At the DFT (r2SCAN) level, Ba4Ge2Te5Se3 (space group P1) shows an atomic volume of 35.8 Å^3/atom.
According to DFT (r2SCAN), Zr8N5 (space group C2/m) has a calculated bandgap of 0.00 eV.
According to HSE06 with spin-orbit coupling where it matters, over all directions, ZnIn2SnO6 (space group R3) has an electron band mass of 0.23 m0.
At the DFT (r2SCAN) level, the (111) surface of B2 iron rhodium (space group Pm-3m) shows a surface energy γ of 2.40 J/m^2.